| formula | space group | case | method | remark | result |
|---|---|---|---|---|---|
| TaCoNiSi3 | R3m | gold-for-cobalt substitution, substitution level 1/4 | GGA-PBEsol | - | substitution energy E_sub 2.35 eV |
| TaS2H | R3m | neutral sulfur monovacancy (site 2 of 2), pure-element reservoirs, 28-atom supercell | rev-vdW-DF2 | - | defect formation enthalpy ΔH_f 2.90 eV |
| 1T-niobium disulphide | - | carbon-for-sulfur substitution, 5.56% C-doped | vdW-DF3-opt2 | - | near-Fermi-level density of states (DOS, window half-width ≈ 0.4 eV) 0.498 states/eV per atom |
| MgPb2S2Se | P-3m1 | neutral antisite selenium on the lead sublattice, 24-atom supercell | CAM-B3LYP | doubtful: the k-points may have missed a band edge, or a crossing of bands | calculated widest band gap in the vicinity of the Fermi level 3.579 eV; calculated HOMO-LUMO gap 3.579 eV |